| formula | case | method | remark | maximum total ionisation cross section by electron impact [Å²] | electron energy at which the ionization cross section peaks [eV] |
|---|---|---|---|---|---|
| gaseous Hf(NMe2)(OH) | name: (dimethylamido)(hydroxo)hafnium | binary-encounter-Bethe (BEB) theory on Hartree-Fock orbitals with an ωB97M-V threshold | not checked against measurements; Hartree-Fock's electronic state may differ from DFT's | 14.7 | 70 |
| gaseous InCl(PH3) | name: chloro(phosphine)indium | binary-encounter-Bethe (BEB) theory on Hartree-Fock orbitals with an ωB97M-V threshold | not checked against measurements | 12.5 | 64 |
| gaseous GaF3(OMe2) | name: (dimethyl ether)trifluorogallium | binary-encounter-Bethe (BEB) theory on Hartree-Fock orbitals with an ωB97M-V threshold | not checked against measurements | 11.5 | 106 |
| gaseous InMe(Me-amd) | name: (N,N'-dimethylacetamidinato)(methyl)indium | binary-encounter-Bethe (BEB) theory on Hartree-Fock orbitals with an ωB97M-V threshold | not checked against measurements | 21.2 | 76 |
| gaseous La(SMe)3 | name: tris(methanethiolato)lanthanum | binary-encounter-Bethe (BEB) theory on Hartree-Fock orbitals with an ωB97M-V threshold | not checked against measurements; Hartree-Fock's electronic state may differ from DFT's | 25.4 | 64 |
| gaseous SiMe3(NiPr2) | name: (diisopropylamino)trimethylsilane | binary-encounter-Bethe (BEB) theory on Hartree-Fock orbitals with an ωB97M-V threshold | not checked against measurements | 29.8 | 74 |
| gaseous ZnMeCl | name: chloro(methyl)zinc | binary-encounter-Bethe (BEB) theory on Hartree-Fock orbitals with an ωB97M-V threshold | not checked against measurements | 8.83 | 75 |
| gaseous Ru(O2CH) | name: (formato)ruthenium | binary-encounter-Bethe (BEB) theory on Hartree-Fock orbitals with an ωB97M-V threshold | not checked against measurements; Hartree-Fock's electronic state may differ from DFT's | 10.7 | 86 |